Simulation summary

Formula  Space group  System  Method  Remark  Result
rock salt Al0.67Sc0.33N with Zn on 18.8% of the cation sites and compensating vacancies on 6.25% of the N sites  -  stress-free, one quasi-random Al23Sc16Zn9N45 cell  DFT-PBEsol  not checked against measurements  lattice constant a 4.264 Å
the gas-phase dissociative ionization e⁻ + Mo(NtBu)F2 → Mo(NtBu)F⁺ + F + 2 e⁻  -  -  ωB97M-V//ωB97X-D3(BJ)  not checked against measurements  thermochemical threshold energy at 0 K 12.83 eV
clean Cu(111)  -  reaction HfCp2Cl2 → C10H9Cl2Hf* + H* (by C-H scission; HfCp2Cl2 = dichlorobis(cyclopentadienyl)hafnium), surface cell area 0.88 nm²  optB88-vdW//r2SCAN+rVV10  not checked against measurements  reaction energy (from the separated reactants to the adsorbed products) -0.17 eV
gas-phase ligand exchange Rh(cod)Cp + AlCl3 → Rh(cod)Cl + AlCpCl2  -  cod: 1,5-cyclooctadiene  PW6B95-D3(BJ)//ωB97X-D3(BJ)  not checked against measurements  reaction enthalpy at 298 K 115.7 kJ/mol
hydroxylated α-Al<sub>2</sub>O<sub>3</sub>(0001) surface with 15.3 bridging OH groups per nm²  -  ordered monolayer of the aminosilane C22H49NSi (O-H* + R-SiMe2(NMe2) → O-SiMe2R* + HNMe2, R = octadecyl), 2.56 molecules/nm², 2 per cell  rev-vdW-DF2  this kind of calculation missed its lab check; such tilts were far too large  mean tilt of the tails from the surface normal 60 degrees
indium gallium zinc oxide (ZnInGaO<sub>4</sub>)  R3m, rhombohedral  Ba dopant on a Ga site (Ba<sub>Ga</sub>), μ<sub>i</sub> = μ<sub>i</sub>(pure element) for every species  r2SCAN with HSE06 band edges  not converged with the cell's size; not checked against measurements  formation energy with Fermi level in mid gap 2.83 eV; most stable charge with Fermi level in mid gap -1 e
Zr-alloyed polar Pca2₁ HfO<sub>2</sub> with Zr on 50% of cation sites  -  σ = 0, single SQS configuration, Hf<sub>16</sub>Zr<sub>16</sub>O<sub>64</sub>  r2SCAN+rVV10  -  effective coordination number of Zr 6.8; mean bond length of Zr 2.145 Å; effective coordination number of Hf 6.8; mean bond length of Hf 2.133 Å; effective coordination number of O 3.4; mean bond length of O 2.138 Å
gas-phase reaction HCl + SiH(OSiH3)3 → H2 + SiCl(OSiH3)3  -  second reactant: a molecular model of a hydride; surface modeled: silica  transition-state theory with Eckart tunneling on ωB97M-V//ωB97X-D3(BJ)  not checked against measurements  log10 of the reaction probability per collision (100 °C, high-pressure limit) -23.0; log10 of the reaction probability per collision (200 °C, high-pressure limit) -19.0; log10 of the reaction probability per collision (300 °C, high-pressure limit) -16.4; log10 of the reaction probability per collision (400 °C, high-pressure limit) -14.5
formation of Al(CH<sub>3</sub>)<sub>2</sub> and NH<sub>3</sub> from AlH(CH<sub>3</sub>)<sub>2</sub> and NH<sub>2</sub> via gas-phase abstraction  -  -  ωB97X-D3(BJ)  -  reaction entropy at 298 K and 1 bar -8.4 J/(mol K); zero-point contribution to the reaction enthalpy 20.9 kJ/mol
Si(001)-(2×1) surface covered with adsorbed hydrogen  -  gain peak (mostly the symmetric B-H stretch of BH2 bonded to Ge and Si) in the infrared difference spectrum (after less before, reacting groups only, field normal to the surface, 20 cm-1 line width) of the step BH3(g) + H* → BH2* + H2(g) (at a surface Ge atom next to Si), 2.4 nm² surface cell  r2SCAN+rVV10  the product may have lower forms  harmonic wavenumber 2542 cm-1
cubic boron arsenide  -  Co dopant on a B site (Co<sub>B</sub>), dopant-favourable growth limit, (Δμ_Co, Δμ_B) = (-1.16, -0.24) eV with respect to the elements  r2SCAN with HSE06 band edges  the defect may not keep this charge in a larger cell; not checked against measurements  formation energy with Fermi level at valence band top (charge +2) 3.18 eV
amorphous mixed oxide of indium, gallium and zinc in the atomic proportions 4:2:3  -  In atom (bonded to 6 O; 2.72 Å from the defect) at an O vacancy holding one H (charge -1; as H on metal; the missing O was bonded to 1 In, 1 Ga and 2 Zn; nearest metals In at 1.4 Å, In at 2.1 Å, In at 2.1 Å, Zn at 3.0 Å and Ga at 3.4 Å)  LAK on r2SCAN geometries  such values missed their lab check, which had only other elements; a learned potential made the glass; metals trap two of the electrons, and in HSE06 such forms are almost never as stable as charge +1; the sign means little, as η is near 1  quadrupole coupling C_Q of ¹¹⁵In -139 MHz
Cl⁻ coordination to aqueous [HfCl<sub>5</sub>(H<sub>2</sub>O)]⁻ that releases H<sub>2</sub>O and forms [HfCl<sub>6</sub>]²⁻  -  -  r2SCAN-D4/SMD//B3LYP-D4 with no outer waters  the same calculation in ωB97M-V/SMD missed its lab check; the method's mean absolute error on like measurements is 8.8 log units  log10 of the binding constant at 25 °C 4.6
clean W(110)  -  reaction HfCl4 → HfCl3* + Cl* at a full inhibitor layer of hexanethiol (bound by HexSH → C6H13S* + ½ H2; 6.1 per nm²), A = 1.48 nm², P = 10 Pa  transition-state theory on rev-vdW-DF2//r2SCAN+rVV10  not checked against measurements; a higher saddle may lie on the way; from a constrained structure, not a true saddle; the inhibitors move aside, over an unknown barrier; the product can fall back, so it assumes a further step that takes 1 s; the top may be a constrained point on the way into the layer; with estimated vibrations  log10 of the net rate per site in s⁻¹, ignoring competing reactions (150 °C) -31.9; log10 of the net rate per site in s⁻¹, ignoring competing reactions (250 °C) -28.4; log10 of the net rate per site in s⁻¹, ignoring competing reactions (350 °C) -26.1
gaseous Sn(OtBu)⁻  -  triplet, anion of: (tert-butoxo)tin  r2SCAN-D4//ωB97X-D3(BJ)  the singlet is spin-contaminated, so the true gap is probably about twice this  electronic energy of the singlet relative to the triplet 0.19 eV
gas-phase dissociative ionization e⁻ + Hf(NH2)3(NMe2) → Hf(NH2)2(NMe2)⁺ + NH2 + 2 e⁻  -  -  B2GP-PLYP-D3(BJ)//ωB97X-D3(BJ)  not checked against measurements  thermochemical threshold energy at 0 K 10.13 eV